Calculated properties

MgCdZn2O4 (space group Amm2), (010) surface, 7.9 Å film by GGA-PBEsol -> average nearest-neighbor distance 1.908 angstrom, slab thickness between the outermost nuclei 6.928 angstrom, separation of the closest pair of atoms 1.866 angstrom
ordered Cd0.2Zn0.8Te (11-20) (space group R3m), film 6.5 angstroms in thickness by GGA-PBEsol -> average nearest-neighbor distance 2.612 angstrom, slab thickness between the outermost nuclei 5.072 angstrom, separation of the closest pair of atoms 2.577 angstrom